{"compound": "CsLi5S3", "space_group": "Cmcm", "method": "r2SCAN", "total magnetic moment per atom [μB per atom]": 0.00}
{"compound": "PbBi2Se4", "space_group": "R-3m", "method": "HSE06+D3", "total magnetic moment per atom [μB per atom]": 0.00}
{"compound": "K4CdBr6", "space_group": "Im-3m", "method": "r²SCAN+rVV10", "total magnetic moment per atom [μB per atom]": 0.00}
{"compound": "CoPdCl4", "space_group": "P2/m", "method": "r²SCAN+U", "total magnetic moment per atom [μB per atom]": 0.00}
{"compound": "V3Tc2F15", "space_group": "Cc", "method": "r²SCAN+U", "total magnetic moment per atom [μB per atom]": 0.10}
{"compound": "K3Mo6O16", "space_group": "Pmma", "method": "r2SCAN", "remark": "the magnetic order is undecided", "total magnetic moment per atom [μB per atom]": 0.00}
{"compound": "Ge-fresnoite (Ba2TiGe2O8)", "space_group": "P4bm", "method": "r2SCAN", "total magnetic moment per atom [μB per atom]": 0.00}
{"compound": "AlVMo2O6", "space_group": "R3", "method": "r²SCAN+U", "remark": "the magnetic order is undecided", "total magnetic moment per atom [μB per atom]": 0.00}
{"compound": "OsBe4B", "space_group": "R3m", "method": "r2SCAN", "total magnetic moment per atom [μB per atom]": 0.00}
{"compound": "CuAl2Si4O12", "space_group": "C2", "method": "r2SCAN", "remark": "the magnetic order is undecided", "total magnetic moment per atom [μB per atom]": 0.00}
{"compound": "LuFe2CP", "space_group": "Cmcm", "method": "r2SCAN", "total magnetic moment per atom [μB per atom]": 0.00}
{"compound": "Sr2Fe2N3", "space_group": "C2/c", "method": "PBE", "total magnetic moment per atom [μB per atom]": 0.00}